Simulation summary

[r2SCAN+rVV10] amorphous HfO2 with 6.7 OH per nm², surface O atom (bonded to Hf, and to Si of the adsorbate; accepting an H bond from O; level with the adsorbate-free surface's top heavy atom) beside reacted SiMe2Cl2 (split into C2H6ClSi (on O) and Cl (on Hf)), coverage 0.84 per nm² (remark: one small patch, and a learned potential made the glass; other products may be lower): length of the O–Hf bond = 2.10 Å, O–Si bond length to the adsorbate = 1.63 Å, H···A distance as acceptor A in O–H···A = 1.46 Å